{"formula": "CdZn₂Te₃ (cadmium zinc telluride)", "sg": "P31m", "xc": "OFR2", "directionally averaged hole effective mass (harmonic mean) [m_0]": 0.238}